At the PBEsol level, neptunium platinum germanide (NpPt₂Ge₂) (I4/mmm) (remark: not the ground state) shows an E_f of -0.38 eV/atom. According to TM, ordered Mg₀.₅Hg₀.₅PbAs₂ (I4̄) has an E_f of 0.07 eV/atom. At the OFR2 level, GeSi2C2Sn (I-4m2) (remark: doubtful: it includes the strain energy of another functional's geometry) shows an E_f of 0.40 eV/atom. According to PBEsol, Zn₄PbSSe₄ (I4̄m2) has an E_f of -0.57 eV/atom. According to HSE06, ordered Cs₁.₅K₁.₅P (R3̄m) has an E_f of -0.03 eV/atom. At the MS0 level, cadmium rhodium hydride (CdRhH₆) (R3̄) (remark: doubtful: it includes the strain energy of another functional's geometry) shows an E_f of 0.29 eV/atom. According to r2SCAN, intermetallic Ta₂W₃Ga (Cmmm) has an E_f of 0.04 eV/atom. At the PBEsol level, Mn₂B₂Ge (Cmmm) shows an E_f of -0.20 eV/atom.